Computed values

| compound | symmetry | system | theory | remark | step-step interaction coefficient A (energy per unit length A/w², terrace width w) [meV Å] |
|---|---|---|---|---|---|
| Cu | Fm-3m | A step (close-packed, with a square microfacet) on the (111) surface, unreconstructed, one layer high | LDA on rescaled PBEsol geometries | not checked against measurements; not resolved from the numerical error | -51 |